DFT results

Calculations on LaMg7Ni5 [Imm2, #44] with r2SCAN yield a volume of 17 Å³/atom.

With r2SCAN, we obtain for Bi2Pd7Pt2 [Imm2, #44] an energy of formation of -0.2 eV/atom.

Calculations on Ca3Ga2Al3 [P63/mmc] with r2SCAN yield a colour CIELAB (L*) of 81, a colour CIELAB (a*) of -5, a colour CIELAB (b*) of 2 and a colour CIELAB (C*) of 5.

Calculations on Al2Cu2FeHf2Pd [P-4m2, #115] with r2SCAN yield a quadrupole coupling size (Al) of 1.50 MHz and a highest NQR line (Al) of 0.428 MHz.

With r2SCAN, we obtain for BiO6Sr3 [R-3, #148] a mean spins with what they induce (O) of 0.17 μB.

Calculations on C7H8BrNO2 [P2_1/c, #14] with r2SCAN+rVV10 yield a mean Bader basin volume (C) of 9.9 Å³, a mean Bader basin volume (H) of 4.4 Å³, a mean Bader basin volume (O) of 16.6 Å³, a mean Bader basin volume (N) of 12.9 Å³ and a mean Bader basin volume (Br) of 39.8 Å³.

With r2SCAN, we obtain for Ir2LaPSn [P4/nmm, #129] a colour CIELAB (L*) of 75, a colour CIELAB (a*) of -4, a colour CIELAB (b*) of 5 and a colour CIELAB (C*) of 7.

With r2SCAN, we obtain for AgO6Y3 [P-1, #2] a field gradient Vzz (Ag) of 2.87 ×10²¹ V/m² and a field gradient's asymmetry (Ag) of 0.69.